KGdHgS3 in Cmcm, No. 63 / r2SCAN+rVV10 / largest spin moment within a sphere 6.96 μB / best other order less best altermagnet -1.3 meV per magnetic atom
Cu2Cr3TaS8 in Pmma, No. 51 / r²SCAN / largest spin moment within a sphere 2.75 μB / best other order less best altermagnet -15 meV per magnetic atom
Li4Cr3Ti2V3O16 in P1, No. 1 / r2SCAN+U / largest spin moment within a sphere 2.38 μB
VNiSi in P2_1/m, No. 11 / r²SCAN / largest spin moment within a sphere 1.27 μB